With GGA-PBEsol, we obtain for the band of the Si-O stretch of OH bonded to Si (mixed with the bend of OH bonded to Si; motion of the slab's own bonds; the higher in wavenumber of 2 such; 4 modes per cell) on α-cristobalite SiO2(101) with 4.9 single silanols per nm² (1.6 nm² cell) a bond length averaged over the stretching bonds of 1.641 Å.
With r2SCAN+rVV10, we obtain for the band of the antisymmetric C-H stretch of CH3 bonded to C (4 modes per cell) at the reacting site after the step ZnEt2 → ZnEt* + Et* on bare Ru(0001) surface (1.0 nm² cell) (remark: the product may have lower forms) a bond length averaged over the stretching bonds of 1.095 Å and a Cartesian interatomic force constant along the bond of 29.4 eV/Å².
Calculations on the band of the Mo-C stretch of C bonded to three Mo, O and W (mixed with the skeletal bend at C bonded to O and W; skeletal bend at W bonded to five C and four Mo; the higher in wavenumber of 2 such; one mode per cell) at the reacting site after the step W(CO)6 → W(CO)5* + CO* on bare Mo(110) surface (1.1 nm² cell) with rev-vdW-DF2 (remark: the product may have lower forms) yield a bond length averaged over the stretching bonds of 2.199 Å.
Calculations on the band of the antisymmetric Hf-O stretch of O bonded to three Hf (mixed with the antisymmetric Hf-O stretch of O bonded to two Hf; skeletal bend at Hf bonded to seven O; one mode per cell) at the reacting site after the step O-H* + O-Hf(OH)3* → (O)2Hf(OH)2* + H2O (earlier: HfCl4 binds at O-H and loses Cl as HCl, then H2O replaces the grafted group's Cl with OH, releasing HCl (three times)) on hydroxyl-terminated monoclinic HfO2(-111) with 2.3 terminal and 2.3 bridged OH per nm² (1.3 nm² cell) with r2SCAN+rVV10 (remark: the product may have lower forms) yield a bond length averaged over the stretching bonds of 1.968 Å, a Cartesian interatomic force constant along the bond of 17.5 eV/Å² and a contribution of the assigned motion to the band of 33 %.
With GGA-PBEsol, we obtain for the band of the C-N stretch of NH bonded to C and Si (mixed with the rock of CH3 bonded to C; Si-N stretch of NH bonded to C and Si; one mode per cell) at the reacting site before the step O-H* + O-SiH2(NHtBu)* → (O)2SiH2* + tBuNH2 (earlier: SiH2(NHtBu)2 binds at O-H and loses NHtBu as tBuNH2) on a-InGaZnO4 surface at a coverage of 6.9 OH/nm² (1.2 nm² cell) (remark: one small patch, and a learned potential made the glass) a bond length averaged over the stretching bonds of 1.483 Å.
With r2SCAN+rVV10, we obtain for the band of the symmetric C-H stretch of CH3 bonded to Al (5 modes per cell) at the reacting site after the step O-SiMe3* + Al2Me6 → O-Al2Me5* + SiMe4 (earlier: SiMe3(NMe2) binds at O-H and loses NMe2 as HNMe2) on α-Al2O3(0001) (hydroxylated, bridging OH: 15.3 nm⁻²) (1.4 nm² cell) (remark: the product may have lower forms) a bond length averaged over the stretching bonds of 1.098 Å and a Cartesian interatomic force constant along the bond of 29.2 eV/Å².
With rev-vdW-DF2, we obtain for the band of the antisymmetric Si-N stretch of NH2 bonded to two Si (one mode per cell) at the reacting site before the step N-MoF5* + NH3 → N-MoF4(NH2)* + HF (earlier: MoF6 binds at N-H and loses F as HF; one surface proton had also moved) on β-Si3N4(0001) (NH2: 6.0 nm⁻², NH: 6.0 nm⁻²) (1.5 nm² cell) a bond length averaged over the stretching bonds of 1.832 Å.